Computed values

Calculations on cubic AuCuMgY in No. 216 with r²SCAN yield a CIELAB lightness of 79, a CIELAB a* of 7, a b* of 32 and a colour coordinate C* (CIELAB) of 33.
With r²SCAN, we obtain for orthorhombic Ga4PdRhSc2 in No. 38 a first-neighbor distance r(Rh–Ga) of 2.53 Å, a first-neighbor distance r(Pd–Ga) of 2.55 Å, a first-neighbor distance r(Sc–Rh) of 2.75 Å and a first-neighbor distance r(Sc–Pd) of 2.78 Å.
Calculations on tetragonal AgLaCa2F8 in No. 139 with r2SCAN+SOC yield a SOC-induced split-off energy of the valence band of 0.18 eV, a valence-band spin-splitting energy of 0.00 meV, a spin-splitting coefficient αVB of 0.00 eV Å, a conduction-band spin splitting of 0.00 meV and a coefficient α of the linear-in-k spin splitting in the conduction band of 0.00 eV Å.
With r2SCAN+rVV10, we obtain for triclinic C9H11Cl3N2O3 in No. 2 a valence-band separation Ev1 − Ev2 of 0.01 eV.
Calculations on monoclinic Cu2Li2PoO6 in No. 12 with r²SCAN yield a b-axis hole mass mh,b of 10 m0, an effective mass of holes at 11° to the bc-plane normal of 11 m0 and a hole band mass in a direction inclined at 11° to [001] of 33 m0.
With r²SCAN, we obtain for orthorhombic Ni6CoW in No. 69 a nearest-neighbour Ni–Ni distance of 2.45 Å, a first-neighbor distance r(Co–Ni) of 2.46 Å and a first-neighbor distance r(W–Ni) of 2.50 Å.
With r2SCAN+rVV10, we obtain for triclinic C11H9CdN7O4 in No. 2 an average Bader charge of Cd of 1.34 e, an average Bader charge of C of 0.34 e, an average Bader charge of O of -0.64 e, an average Bader charge of N of -0.53 e and an average Bader charge of H of 0.13 e.
Calculations on rhombohedral PuNiF6 in No. 148 with r2SCAN+U yield a mean Ni Bader volume of 8.7 Å^3, a mean Pu Bader volume of 16.4 Å^3 and a mean F Bader volume of 15.4 Å^3.
With r²SCAN, we obtain for monoclinic CrBaSeO6 in No. 5 an electron effective mass me* at 18° to [101] of 9.6 m0 and an electron effective mass me* at 11° to [10−1] of 32 m0.
Calculations on MoPt14Zn in P4/mmm with r²SCAN yield a N(EF) with SOC of 1.01 per eV per atom.
With r2SCAN+rVV10, we obtain for C16H16 in P-4n2 a C11 of 19.3 GPa, a C12 of 15.0 GPa, a C13 of 3.3 GPa, a C33 of 45.0 GPa, a C44 of 0.9 GPa and a C66 of 8.8 GPa.
With r²SCAN, we obtain for monoclinic Cr3Zr2Si4 in No. 14 a first-neighbor distance r(Cr–Si) of 2.41 Å and a first-neighbor distance r(Zr–Si) of 2.67 Å.
Calculations on hexagonal PdIr2Mg3La3 in No. 189 with r²SCAN yield a N_5d(EF) of La in states/(eV·La atom) of 0.92, a N_4f(EF) of La in states/(eV·La atom) of 0.085, a N_5d(EF) of Ir in states/(eV·Ir atom) of 0.29 and a N_4d(EF) of Pd in states/(eV·Pd atom) of 0.11.
Calculations on Ni2CuZn9 in P-1 with r²SCAN yield an interband imaginary permittivity ε″ at 0.5 eV of 122, an interband imaginary permittivity ε″ at 0.75 eV of 54, an interband imaginary permittivity ε″ at 1 eV of 27, an interband imaginary permittivity ε″ at 1.25 eV of 16, an interband imaginary permittivity ε″ at 1.5 eV of 14 and an interband imaginary permittivity ε″ at 2 eV of 22.
With r²SCAN, we obtain for tetragonal PtCaGeSi2 in No. 107 an unscreened Drude ħω_p of 4.52 eV, a lowest bare plasma energy over all polarisations of 4.05 eV, an energy of the lowest-lying plasmon of 16.44 eV, an αs (opaque sample) of 42 %, a daylight transmittance of a 10 nm film of 31 % and a hyperbolic window width of 0.00 eV.
With r2SCAN+rVV10, we obtain for monoclinic DyK3As2S8 in No. 15 a rigidity modulus of 10.9 GPa, a modulus of elasticity of 27.5 GPa, a Poisson's ratio σ of 0.27, a ρ of 3.06 g/cm³, a bulk modulus B of 18.4 GPa and a universal anisotropy factor AU of 0.72.
Calculations on rhombohedral InK2CsBr6 in No. 146 with r2SCAN+SOC yield a valence-band spin-splitting energy of 37 meV, a spin-splitting coefficient αVB of 0.18 eV Å and a conduction-band spin splitting of 0.00 meV.
With r²SCAN, we obtain for YTiGe in I4/mmm a ρλ along the worst axis of 60.0 ×10⁻¹⁶ Ω m² and a current spin polarisation P of 56 %.
With r2SCAN+U+rVV10, we obtain for monoclinic TiFe2Cl8 in No. 12 an energy separation to the next valence band of the same spin of 0.00 eV.
With r2SCAN+U shifted to the HSE06 gap, we obtain for VP2O7 in P21 a refractive index n for 589 nm light polarised at 41° to the c axis of 1.80, a RI at 589 nm (along b) of 1.90 and a n (λ = 589 nm, E at 25° to a) of 1.93.
With r²SCAN, we obtain for CrMn2GeN in I4/mcm a first-neighbor distance r(Mn–N) of 2.00 Å, a first-neighbor distance r(Cr–N) of 2.04 Å and a first-neighbor distance r(Mn–Ge) of 2.63 Å.
With r²SCAN, we obtain for SrCaPd5As2 in P4/mmm a first-neighbor distance r(Pd–As) of 2.45 Å, a first-neighbor distance r(Ca–Pd) of 2.90 Å, a nearest-neighbour Pd–Pd distance of 2.90 Å and a first-neighbor distance r(Sr–Pd) of 3.30 Å.
With r2SCAN+rVV10, we obtain for monoclinic ThIn2BaTe4 in No. 10 a volume of 37.9 Å3/atom.
With r2SCAN+rVV10, we obtain for orthorhombic AlNaFr2Sb2 in No. 72 an electric field gradient Vzz at Fr of -8.63 ×10²¹ V/m², an asymmetry parameter of the electric field gradient at Fr of 0.06, an electric field gradient Vzz at Na of 0.98 ×10²¹ V/m², an asymmetry parameter of the electric field gradient at Na of 0.16, an unsigned quadrupole coupling constant (QCC) of Na of 2.46 MHz and a highest Na NQR frequency of 1.23 MHz.